According to r2SCAN on r2SCAN+rVV10 geometries, an I atom (in HISi; bonded to Si, and to Ru of the surface) of reacted SiH2I2 (split into HISi (on O and Ru), H (on Ru) and I (on Ru)) on Ru(0001), with a quarter layer of O in hcp hollows (2×2) (coverage 0.99 per nm²) (remark: other products may be lower) has a Bader charge on I in the ground state of -0.35 e, a Bader charge on I in the core-hole state, including the charge of the hole of 0.06 e and an adsorbate's uptake of Bader electrons in response to core ionisation (overstates the charge transfer) of 0.73. According to r2SCAN on r2SCAN+rVV10 geometries, an I atom (bonded to Co and Si of the surface; one of 2 alike) of reacted SiH2I2 (split into SiH2 (on Co and Si) and 2 × I (on Co and Si)) on bare CoSi2(111), ending in a Si-Co-Si trilayer (coverage 0.91 per nm²) (remark: other products may be lower) has a Bader charge on I in the ground state of -0.27 e, a Bader charge on I in the core-hole state, including the charge of the hole of 0.06 e and an adsorbate's uptake of Bader electrons in response to core ionisation (overstates the charge transfer) of 0.75. According to r2SCAN, an interstitial I atom in Rh (Fm3̄m) (another low site, I takes a site of Rh and pushes that atom out, I next to 9 Rh, host Rh displaced off the lattice sites, 0.56 Å from the nearest ideal Rh site) has a Bader charge on I of 0.37 e and an I Bader volume of 16.0 Å³. According to r2SCAN on r2SCAN+rVV10 geometries, an I atom (bonded to Hf; I-Hf 2.82 Å; one of 2 alike) of intact adsorbed HfI4 on amorphous SiO2 with 4.1 OH per nm² (coverage 0.69 per nm²) (remark: one small patch, and a learned potential made the glass; the surface is metastable, as it has a lower form) has a Bader charge on I in the ground state of -0.57 e, a Bader charge on I in the core-hole state, including the charge of the hole of 0.09 e and an adsorbate's uptake of Bader electrons in response to core ionisation (overstates the charge transfer) of 0.08. According to r2SCAN on r2SCAN+rVV10 geometries, an I atom (in H2ISi; bonded to Si, and to Zr of the surface) of reacted SiH2I2 (split into H2ISi (on O and Zr) and I (on Zr)) on bare m-ZrO₂(1̄11) surface (coverage 0.75 per nm²) (remark: other products may be lower) has a Bader charge on I in the ground state of -0.57 e, a Bader charge on I in the core-hole state, including the charge of the hole of 0.10 e and an adsorbate's uptake of Bader electrons in response to core ionisation (overstates the charge transfer) of 0.18. According to r2SCAN on r2SCAN+rVV10 geometries, an I atom (in I3Si; bonded to Si; one of 3 alike) of reacted SiI4 (split into I3Si (on O) and I (with no bond to the surface)) on non-crystalline Al₂O₃ carrying 7.2 OH per nm² of surface (coverage 0.90 per nm²) (remark: one small patch, and a learned potential made the glass; the surface is metastable, as it has a lower form; other products may be lower) has a Bader charge on I in the ground state of -0.40 e, a Bader charge on I in the core-hole state, including the charge of the hole of 0.14 e, an adsorbate's uptake of Bader electrons in response to core ionisation (overstates the charge transfer) of 0.12 and a range (max − min) of I 3d5/2 shifts over like atoms in the initial-state approximation of 0.15 eV.